First-principles data

Formula & Symmetry & Functional & Remark & Energy relative to the Pm structure [meV/atom] \\
\hline
SiGe & P6$_{3}$/mmc & PBEsol & doubtful: it includes the strain energy of another functional's geometry & 251.8 \\